| Formula | Symmetry | Case | Method | Result |
|---|---|---|---|---|
| rhombohedral C3GeSn4(11-20) slab | R3m | 7.5 Å thick film | DFT-PBE | electron affinity 4.13 eV |
| BiSbTe3 | - | neutral Sb on the Te site (Sb_Te) (next to 4 Bi and 2 Sb) in a sheet, periodic cell with 20 atoms | DFT-HSE06 | calculated gap between the highest occupied and lowest unoccupied levels 0.000 eV |
| As2Se3 | C2/m | sheet, 1 layer | rev-vdW-DF2 | IP 5.26 eV |
| monoclinic AsBrSb4Te4 | Cm | - | MACE-MPA-0+D3(BJ) (machine-learned potential) | K0 33 GPa |